## Ba4CuAu3As4 in Imm2, no. 44
MACE-MPA-0 (machine-learned potential) results
speed of sound (shear waves, polycrystal): 2.059 km/s
elastic Debye temperature θ_D: 225.1 K

## SrCaNiZn in R3m, no. 160
DFT-r2SCAN results
E_form: -0.2 eV atom⁻¹

## Zn13Al2 in R-3m, neutral Zn vacancy (9-fold site), 30-atom cell, Zn-rich
vdW-DF2 results
remark: doubtful: it includes the strain energy of another functional's geometry
formation enthalpy: 0.1 eV

## Ba2Zr6O13 in C2/m, neutral Zr vacancy (site 2 of 3), 42-atom cell, from the pure elements
DFT-PBEsol results
formation enthalpy: 0.7 eV

## SrZn2Al5 in Immm, no. 71, (010) slab, 11.0 Å thick
DFT-PBEsol results
surface energy per unit area: 0.9 J m⁻²

## InBP2 in R3m, no. 160
HISS results
calculated min. direct gap: 0.830 eV

## Y4Ag3Zn in P4/mmm, (110) surface, 5.0 Å film
r2SCAN+D3(BJ) results
vacuum work function: 3.3 eV

## CaZnAsH in R-3m, no. 166
r2SCAN+SOC results
CBM effective mass: 0.47 mₑ